Computed values

Task: estimate the HSE06 result for the neutral point defect V(Sb) (4-fold site) in tetragonal Rh4LaSr2Sb3 in No. 115 (30-atom cell).
Answer: DOS near EF (about ±0.4 eV) 0.525 states/eV per atom

Task: estimate the HSE06 result for the (001) face of tetragonal Cu4CaP2 in No. 136 (3.7 Å film) (remark: doubtful: this k-mesh is coarse for a metal).
Answer: VBM depth below vacuum 4.4 eV

Q: What does optB88-vdW give for the neutral point defect Sn(i) in orthorhombic Sn2Zn2La3 in No. 71 (35-atom cell, from the pure elements) (remark: doubtful: it includes the strain energy of another functional's geometry)?
A: The defect formation enthalpy ΔHf is 0.0 eV.

Task: estimate the HSE06 result for the point defect Cd(Ta) in monoclinic tantalum tetratelluride (TaTe4) in No. 15 (1 in 6).
Answer: calculated gap between the highest occupied and lowest unoccupied levels 0.000 eV

Task: estimate the r²SCAN+D3(BJ) result for the (10-10) face of rhombohedral Mo7Ta in No. 166 (6.4 Å film) (remark: doubtful: it includes the strain energy of another functional's geometry).
Answer: surface formation energy 3.8 J m⁻²

Q: What does SevenNet-l3i5 (machine-learned potential) give for Mg2HfFeRh4 in P4/mmm?
A: The V/N is 15 Å^3/atom.

Task: estimate the PBEsol result for the (10-10) face of hexagonal InPd2La3Mg3 in No. 189 (13.0 Å film).
Answer: DOS near EF (about ±0.2 eV) 0.858 states/eV per atom

Task: estimate the PBEsol result for Pd3Ni7 in P-6m2.
Answer: DOS near EF (about ±0.4 eV) 1.622 states/eV per atom, spin polarisation near the Fermi level -59.31 % and maximum spin magnetic moment on a single atom 0.775 μ_B

Task: estimate the HSE06 result for a freestanding sheet of gamma-palladium chloride (1 layer).
Answer: VBM depth below vacuum 7.7 eV

Task: estimate the SOGGA result for orthorhombic PtBaTe in No. 63.
Answer: bulk modulus B0 67 GPa

Q: What does r²SCAN give for the (110) face of tetragonal BiNbZr2 in No. 123 (7.8 Å film)?
A: The WF is 4.0 eV.

Q: What does PET-OMat-S (machine-learned potential) give for the point defect B(Te) in cubic Nb3Te in No. 223 (1 in 8)?
A: The energy of substitution is 1.7 eV.

Q: What does LDA give for Sn substituting for Ge in NaGeSbO5 in C2/c (1 in 6)?
A: The calculated widest gap in the density of states around EF is 2.113 eV and the calculated gap between the highest occupied and lowest unoccupied levels is 2.113 eV.

Q: What does PBEsol+DMFT give for monoclinic Co2IrRu2 in No. 8?
A: The calculated band gap Eg is 0.0 eV.

Q: What does r²SCAN+SOC give for the neutral point defect V(S) (site 2 of 2) in rhombohedral Zn2STe in No. 160 (32-atom cell, from the pure elements) (remark: doubtful: it includes the strain energy of another functional's geometry)?
A: The defect formation enthalpy ΔHf is 3.9 eV.

Task: estimate the PBEsol result for the point defect Fe(Ir) in orthorhombic Sn4IrRuCa2 in No. 38 (1 in 4).
Answer: DOS near EF (about ±0.4 eV) 0.523 states/eV per atom, spin polarisation near the Fermi level -10.99 %, net magnetic moment of the simulation cell (spin only) 1.213 μ_B and maximum spin magnetic moment on a single atom 1.488 μ_B